First-principles data

strontium thorium fluoride (SrThF6) (#174) by DD-r²SCANH with spin-orbit coupling → excess of the least direct gap over the band gap by DD-r2SCANH 0.05 eV
thallium barium oxide (Tl2Ba2O5) (#62) by DD-r²SCANH with spin-orbit coupling → excess of the least direct gap over the band gap by DD-r2SCANH 0.00 eV